Calculated properties

Within DFT-r2SCAN, Ag2CuTaS4 [#111] is found to have an incompressibility of 29 GPa.